Calculations on $\mathrm{Ge_{Ni}}$ in delta-Al$_3$Ni$_2$ (on 1 of 12 sublattice sites) with WC yield a density of states within about 0.4 eV of the Fermi level of 0.226 states/eV per atom. Calculations on $\mathrm{Ge_{Ga}}$ (4-fold site) in orthorhombic Ca$_2$AgGa$_3$Al$_4$ (C222) (on 1 of 9 sublattice sites) with DFT (LDA) (remark: doubtful: it includes the strain energy of another functional's geometry) yield a substitution energy of 0.20 eV. Calculations on neutral $\mathrm{Ir_{Ta}}$ in tetragonal LaTa$_2$Ir$_2$ (I4/mmm) (25 atoms per supercell, pure elements as reference) with DFT-PBEsol yield a defect formation energy of 0.70 eV. Calculations on MoWPt2Pd2 (Pmm2) with MACE-MPA-0 (machine-learned potential) yield a volume of 15.3 Å³ per atom. Calculations on orthorhombic LaScLu$_2$S$_6$ (Pmn2$_1$) with PET-OMAD-S (machine-learned potential) yield a shear modulus (Hill average) of 25.42 GPa, a Young's modulus (Hill average) of 66.91 GPa, a highest zone-centre vibration of the computed cell of 322.5 cm⁻¹, an energy of mixing from LaLuS3 and ScLuS3 in the Pnma structure of -0.853 meV/atom, a Poisson's ratio (Hill average) of 0.316 and a longitudinal speed of sound in a polycrystal of 4.169 km/s. With DFT-r2SCAN, we obtain for $\mathrm{Mn_{Si}}$ in K2NiF4-type Ca$_2$SiO$_4$ (on 1 of 5 sublattice sites) a net spin moment of the cell of 3 μB and a largest spin moment on one atom of 2.499 μB. With DFT-r2SCAN, we obtain for trigonal PtTiAl$_3$ (P3m1) a density of states within about 0.4 eV of the Fermi level of 0.602 states/eV per atom. With DFT-HSE06, we obtain for CuAl5 (Pmmm) a density of states within about 0.2 eV of the Fermi level of 0.290 states/eV per atom.